Calculated properties

formula & case & theory & remark & forward reaction barrier relative to the local minimum directly before the TS [eV] & Ea,rev from the local minimum directly following the TS [eV] \\
\hline
the reaction CHC* → C2* + H* on Al3Sc(111) & - & non-spin-polarized r2SCAN+rVV10//rev-vdW-DF2 & the same calculation in rev-vdW-DF2 missed its lab check; these minima needn't be the lowest & 0.794 & 1.033 \\
reaction Ir(cod)* → Ir(cyclo[CCH2CH2CHCHCH2CH2CH])* + H* on Ir(111) & cod: 1,5-cyclooctadiene & non-spin-polarized r2SCAN+rVV10//rev-vdW-DF2 & the same calculation in rev-vdW-DF2 missed its lab check; these minima needn't be the lowest & 0.129 & 0.691 \\
reaction H2* + Cl* → HCl* + H* on β-Mo2N(001) & - & non-spin-polarized r2SCAN+rVV10//rev-vdW-DF2 in VASP & the same calculation in rev-vdW-DF2 missed its lab check; these minima needn't be the lowest & 1.877 & 0.030 \\
reaction SiH3I* → SiH2I* + H* on ZrSi2(021) & - & non-spin-polarized r2SCAN+rVV10//rev-vdW-DF2 & the same calculation in rev-vdW-DF2 missed its lab check; these minima needn't be the lowest & 0.171 & 0.928 \\
Rh(111): BHOC(CH3)(CHC(CH3)(O))* -> BOC(CH3)(CHC(CH3)(O))* + H* & - & non-spin-polarized r2SCAN+rVV10//rev-vdW-DF2 in VASP & the same calculation in rev-vdW-DF2 missed its lab check; these minima needn't be the lowest & 0.009 & 0.007 \\
reaction AlHCl2* → AlHCl* + Cl* on Al3Ta(110) & - & non-spin-polarized r2SCAN+rVV10//rev-vdW-DF2 in VASP & the same calculation in rev-vdW-DF2 missed its lab check; these minima needn't be the lowest & 0.606 & 0.013 \\
cyclo[CH2CH2CH2CH2CH2CH]* → cyclo[CH2CH2CH2CH2CHCH]* + H* on Mo(321) & - & non-spin-polarized r2SCAN+rVV10//rev-vdW-DF2 & the same calculation in rev-vdW-DF2 missed its lab check; these minima needn't be the lowest & 0.125 & 0.235 \\
cyclo[BBB](ad) → BBB(ad) isomerization at the Ru(0001) surface & - & non-spin-polarized r2SCAN+rVV10//rev-vdW-DF2 & the same calculation in rev-vdW-DF2 missed its lab check; these minima needn't be the lowest & 0.134 & 0.668 \\
reaction SiClI* → SiCl* + I* on MnP-type RhSi(011) & - & non-spin-polarized r2SCAN+rVV10//rev-vdW-DF2 & the same calculation in rev-vdW-DF2 missed its lab check; these minima needn't be the lowest & 0.361 & 0.390 \\
reaction HCHO* → CH2* + O* on Mo5Si3(110) & - & non-spin-polarized r2SCAN+rVV10//rev-vdW-DF2 in VASP & the same calculation in rev-vdW-DF2 missed its lab check; these minima needn't be the lowest & 1.166 & 2.099 \\
reaction cyclo[CH(SiCl2)CHCHCHCH]* → cyclo[CH(SiCl)CHCHCHCH]* + Cl* on CsCl-type RuSi(110) & - & non-spin-polarized r2SCAN+rVV10//rev-vdW-DF2 in VASP & the same calculation in rev-vdW-DF2 missed its lab check; these minima needn't be the lowest & 0.718 & 0.143 \\
reaction Al(Me-amd)I* → Al(Me-amd)* + I* on NiAl(110) & Me-amd: N,N'-dimethylacetamidinate & non-spin-polarized r2SCAN+rVV10//rev-vdW-DF2 & the same calculation in rev-vdW-DF2 missed its lab check; these minima needn't be the lowest & 0.094 & 0.122 \\
reaction Si3H8* + F* → SiH3SiH2SiH2* + HF* on IrSi(011) & - & non-spin-polarized r2SCAN+rVV10//rev-vdW-DF2 in VASP & the same calculation in rev-vdW-DF2 missed its lab check; these minima needn't be the lowest & 1.666 & 0.714 \\
reaction SiCl2F* → SiCl2* + F* on NiSi2(111) & - & non-spin-polarized r2SCAN+rVV10//rev-vdW-DF2 in VASP & the same calculation in rev-vdW-DF2 missed its lab check; these minima needn't be the lowest & 0.489 & 0.696 \\
reaction CHC* → CH* + C* on γ-TiAl(110) & - & non-spin-polarized r2SCAN+rVV10//rev-vdW-DF2 in VASP & the same calculation in rev-vdW-DF2 missed its lab check; these minima needn't be the lowest & 0.980 & 1.128 \\
SiCl3OH* → SiCl3* + OH* on Mo3Si(110) & - & non-spin-polarized r2SCAN+rVV10//rev-vdW-DF2 in VASP & the same calculation in rev-vdW-DF2 missed its lab check; these minima needn't be the lowest & 0.157 & 0.065 \\